Simulation summary

Li3VO4 (P2/c), -3% uniaxial strain along [010] by GGA-PBEsol => m_e* 3.18 m₀
C7H5Br2NO2 (P-1, No. 2), uniaxial strain ε = -1% along [010] by rVV10 (remark: doubtful) => m_e* 5.79 m₀
CS14 (R-3m, No. 166) by rVV10 => m_e* 0.49 m₀
cesium niobium oxide (Cs3NbO4) (Imm2, No. 44) by LDA+U => m_e* 0.52 m₀
tin platinum sulfide (SnPtS4) (P3m1, No. 156), -2% biaxial strain parallel to (0001) by DFT-LDA => m_e* 0.52 m₀
Hf2ZrTiO8 (C2/m), +0.5% biaxial strain in the (001) plane by HSE (remark: doubtful) => m_e* 1.06 m₀
C8H6N2S6 (P21/c, No. 14), 1 GPa by HSE06+D3(BJ) => m_e* 0.57 m₀
ScAuV2O7 (C2) by PBEsol+U => m_e* 1.72 m₀
CaBeAsH (P3m1, No. 156), lattice fixed to that of CaBePH by HSEsol => m_e* 0.50 m₀
InAl5N6 (P3m1), -2% biaxial strain in the (0001) plane by r²SCAN => m_e* 0.47 m₀
calcium lanthanum copper sulfide (CaLaCuS3) (Cmcm, No. 63) by r²SCAN => m_e* 0.91 m₀
ordered GaP0.6As0.4 (C2, No. 5), -3% equibiaxial strain in (010), other strain components zero by r²SCAN => m_e* 0.30 m₀
Al5PBi2Sb2 (I-4m2, No. 119) by r²SCAN => m_e* 0.10 m₀
thallium lead bromide (Tl2PbBr4) (C2/m, No. 12), under uniaxial strain of -3.6% in the [100] direction, other dimensions fixed by GLLB-SC => m_e* 0.34 m₀
monoclinic Ag2CO3, uniaxial strain ε = +2% along [001] by DFT-LDA => m_e* 0.77 m₀
ordered PbS0.5Se0.5, nanosheet, in-plane strain: -0.8%, biaxial by r²SCAN (remark: doubtful) => m_e* 0.15 m₀
Li2ZnSiTe4 (I-4, No. 82) by r²SCAN => m_e* 0.76 m₀
Cd6S2Se3Te (Pm, No. 6), under uniaxial strain of +1.6% in the [001] direction, other dimensions fixed by GGA-PBEsol (remark: doubtful: the gap is so narrow that the bands may be inverted) => m_e* 0.05 m₀
C16H8N2 (P-1, No. 2), 4 GPa by SCC-DFTB+LJ (tight binding) (remark: doubtful) => m_e* 4.93 m₀
CdAlPS (R3m) by GGA-PBEsol => m_e* 0.17 m₀
CTe2 (P42/mnm, No. 136), 0.5 GPa by r²SCAN => m_e* 0.57 m₀
barium indium oxide (Ba2In2O5) (Ima2, No. 46), uniaxial strain ε = +1% along [010] by GGA-PBEsol => m_e* 0.25 m₀
C6H16O14 (P-1, No. 2), -1.5% equibiaxial strain in (001), other strain components zero by rVV10 => m_e* 0.67 m₀
Bi2Te3 (R-3c) by GGA-PBEsol => m_e* 0.13 m₀ [measured: Bi2Te3 (tetradymite, R-3m): electron mass 0.58 m_e (density-of-states)]
Ruddlesden–Popper K2SrTa2O7 by DFT-LDA => m_e* 0.41 m₀
C5H8Te3 (C2/c, No. 15) by DFT-LDA => m_e* 0.97 m₀
C2N2O6Se2 (C2/c, No. 15) by r2SCAN+D3(BJ) => m_e* 0.90 m₀
ordered PbCdS1.5Te0.5 (Amm2, No. 38) by HSE => m_e* 0.41 m₀
ordered In0.5Al1.5BN3 (P3m1, No. 156), 10 GPa by SCAN => m_e* 0.81 m₀
lead titanium tin oxide (Pb3Ti2SnO9) (Cm, No. 8), uniaxial strain ε = -3% along [001] by AM05 => m_e* 1.27 m₀
molybdenum selenide (MoSe2) (P-6m2, No. 187), 1 GPa by GFN1-xTB (tight binding) (remark: doubtful: it relaxed to a cell whose proportions differ from the given one's by over 8%) => m_e* 1.13 m₀ [measured: MoSe2 (P63/mmc): electron mass 0.8 m_e (monolayer)]
antifluorite Mg2C, -2.25% biaxial strain parallel to (001) by TASK => m_e* 0.25 m₀